Calculated properties

- second intermediate in the aqueous cleavage of the Si-N bond of Si(NHSiH3)2F-NHSiH3 (a cluster model of silicon nitride) by water (helped by H2PO4⁻), 3 further explicit waters, etchant at 1 mol/L, associative path; at this point: adduct: B3LYP-D4/C-PCM Si–N distance to the leaving group 1.780 Å, interatomic distance between Si and O in the new bond 1.813 Å, entering group–reaction centre–leaving group bond angle 92 deg
- layered hexagonal Al0.67Sc0.33N doped with 16.7 cat% La, held flat, Al24Sc16La8N48 SQS supercell, one configuration, coherent with wurtzite (0001) at +1% biaxial strain: r2SCAN+rVV10 (remark: not checked against measurements) lattice parameter a 3.451 Å, unit-cell dimension along the c axis 4.768 Å